Simulation summary

Crystal & Space group & System & Functional & Remark & Result & lab value \\
\hline
rhombohedral palladium monotelluride (PdTe) & R3m, no. 160 & (11-20) surface plane, film thickness 11.0 Å & r²SCAN & - & mean NN distance 2.662 Å; distance between the top and bottom atomic planes of the slab 9.547 Å; minimum atomic pair distance r_min 2.633 Å & - \\
rhombohedral LaScB2O6 & R-3, no. 148 & Hf substituting for Sc, site fraction 1/4 & TASK & - & calculated maximum gap around the Fermi energy 5.972 eV; calculated E_LUMO − E_HOMO 0.000 eV & - \\
orthorhombic Sr2ZnAsSb & Cmc21, no. 36 & - & r²SCAN0 & - & calculated band gap Eg 1.59 eV & - \\
tetragonal ZrNbGa & I4/mmm, no. 139 & - & LDA & doubtful: it includes the strain energy of another functional's geometry & formation energy -0.47 eV atom⁻¹ & - \\
cubic InCoSb & F-43m, no. 216 & - & GGA-PBEsol & - & N(E) within ~0.4 eV of EF 0.712 states/eV per atom & - \\
orthorhombic cadmium gallium oxide (CdGa2O4) & Ama2, no. 40 & F substituting for O (site 1 of 3), site fraction 1/24 & SevenNet-l3i5 (machine-learned potential) & - & ΔE_sub -0.98 eV & - \\
scheelite-type yttrium vanadate & I41/a, no. 88 & - & HSE06 & - & calculated maximum gap around the Fermi energy 4.346 eV; calculated E_LUMO − E_HOMO 4.346 eV & YVO4 (I41/amd): band gap 3.8 eV \\
ZrTaAg & P4/nmm & - & PET-OMat-S (machine-learned potential) & - & isotropic shear modulus μ (Hill approximation) 49.11 GPa; Young's modulus (Voigt–Reuss–Hill average) 129.7 GPa; C11 167.8 GPa; C12 95.57 GPa; C13 98.69 GPa; C33 161.0 GPa & - \\
monoclinic Mo7Ag & C2/m, no. 12 & - & HSE06 & - & N(E) within ~0.4 eV of EF 0.502 states/eV per atom & - \\
orthorhombic CuBiSF2 & Cmcm, no. 63 & - & HSE06 & - & mean atomic volume 18.5 Å³/atom & - \\
monoclinic MgHf2S4 & C2/m, no. 12 & (110) surface plane, film thickness 10.2 Å & HSE06 & - & N(E) within ~0.2 eV of EF 0.229 states/eV per atom & - \\
tetragonal MgYGe & I4/mmm, no. 139 & (001) surface plane, film thickness 15.1 Å & r²SCAN & - & N(E) within ~0.2 eV of EF 0.287 states/eV per atom & - \\
orthorhombic La3Pd & Pnma, no. 62 & (100) surface plane, film thickness 7.2 Å & r²SCAN+SOC & - & calculated band gap Eg 0.00 eV & - \\
rhombohedral Cd2Zn3S2Se3 & R3m, no. 160 & - & Stillinger-Weber (force field) & - & lowest Γ-point phonon frequency excluding acoustic modes (imaginary reported as negative) 46.78 cm^-1 & - \\
tetragonal CdZn4S4Se & I-4m2, no. 119 & P substituting for Se, site fraction 1/5 & HSE06 & doubtful: it includes the strain energy of another functional's geometry & ΔE_sub 2.84 eV & - \\
tetragonal Ta2NbSi2 & P4/mbm, no. 127 & (100) surface plane, film thickness 6.7 Å & r²SCAN & - & calculated band gap Eg 0.00 eV & - \\